Computed values

Calculations on Pb3(BO3)F3 [P1] with r²SCAN yield an energy of formation of -2.15 eV/atom. With r²SCAN+rVV10, we obtain for lanthanum monoiodide (LaI) [Fm3̄m] an energy of formation of -1.12 eV/atom. With r²SCAN+rVV10, we obtain for Na2BaO [P4/nmm] an energy of formation of -1.35 eV/atom. Calculations on Sc₂Zr₂OsPt₃ [Pn3̄m] with r²SCAN yield an energy of formation of -0.99 eV/atom. With r²SCAN, we obtain for FeNbN₂ [P6₃/mmc] an energy of formation of -0.69 eV/atom. With r²SCAN, we obtain for zinc tetracyanoplatinate (ZnPt(CN)₄) [Cccm] an energy of formation of 0.11 eV/atom. With HSE, we obtain for Ca₂SnS₃ [P3̄m1] an energy of formation of -1.64 eV/atom. As measured, TiO2 (rutile, P42/mnm) has a formation enthalpy of -225 kcal/mol (298 K). With r²SCAN, we obtain for titanium dioxide(H) an energy of formation of -3.26 eV/atom. With r²SCAN+rVV10, we obtain for Ba₂CdSe₃ [Pnma] an energy of formation of -1.87 eV/atom. Calculations on ScMgRh₂ [Fm3̄m] with r²SCAN yield an energy of formation of -0.84 eV/atom. With r²SCAN+rVV10, we obtain for Hg₃Ga₂Te₅Br₂ [Amm2] an energy of formation of -0.40 eV/atom. Calculations on OsPdAs₄ [Fdd2] with r²SCAN+rVV10 yield an energy of formation of -0.30 eV/atom. Calculations on NaLi5Sn2 [R3m] with GGA-PBEsol yield an energy of formation of -0.33 eV/atom. Calculations on NaAu(IO₃)₄ [P1] with r²SCAN yield an energy of formation of -0.43 eV/atom. Calculations on BP₅ [Amm2] with r²SCAN yield an energy of formation of -0.03 eV/atom. With r²SCAN, we obtain for Rh4ZnB3 [Pmmm] an energy of formation of -0.41 eV/atom. With r²SCAN, we obtain for Sc₂W₂AlC₂N [P6₃/mmc] an energy of formation of -0.82 eV/atom. With r²SCAN+rVV10, we obtain for YTiO₂N [P6₃/mmc] an energy of formation of -3.07 eV/atom. When NaNH2 (Fddd) is measured, the formation enthalpy is -123.8 kJ/mol (298.15 K). With r²SCAN+D3, we obtain for sodium amide (NaNH₂) [Fddd] an energy of formation of -0.45 eV/atom. With r²SCAN+rVV10, we obtain for Pd3Hg2 [I4/mmm] an energy of formation of -0.22 eV/atom. Calculations on Rb3Lu2(AsO4)3 [C2] with r²SCAN yield an energy of formation of -2.29 eV/atom. With r²SCAN, we obtain for PtSiSb [P2₁/c] an energy of formation of -0.51 eV/atom. With r²SCAN, we obtain for Na₂TiWO₆ [P2₁/c] an energy of formation of -2.62 eV/atom. Calculations on Sn₄As₃ [R3̄m] with r²SCAN+rVV10 yield an energy of formation of -0.09 eV/atom.